Computed values

Crystal & Symmetry & Functional & Mean atomic volume [Å³ per atom] \\
\hline
V5MnOs4 & P4/mmm & PBEsol & 13.0 \\